DFT results

Formula & Symmetry & System & Method & Remark & Result \\
\hline
tetragonal TiBaO3 & No. 99 & substitutional beryllium impurity at the titanium site (BeTi) & hybrid DFT (HSE06) & the perfect host is probably unstable at 0 K; this charge state isn't settled & distance between Be and its nearest neighbor O in the +2 charge state 1.61 Å; beryllium displacement from the lattice site in the +2 charge state 0.97 Å; distance between Be and its nearest neighbor O in the +1 charge state 1.64 Å; beryllium displacement from the lattice site in the +1 charge state 0.80 Å; distance between Be and its nearest neighbor O in the -2 charge state 1.58 Å; beryllium displacement from the lattice site in the -2 charge state 0.85 Å \\
ZrHfO4 & No. 2 & substitutional beryllium impurity at the hafnium site (BeHf), an ordered alloy & DFT (r2SCAN) & this charge state isn't settled & distance between Be and its nearest neighbor O in the +2 charge state 1.66 Å; beryllium displacement from the lattice site in the +2 charge state 0.91 Å; distance between Be and its nearest neighbor O in the +1 charge state 1.60 Å; beryllium displacement from the lattice site in the +1 charge state 0.94 Å; distance between Be and its nearest neighbor O in the -1 charge state 1.53 Å; beryllium displacement from the lattice site in the -1 charge state 1.09 Å \\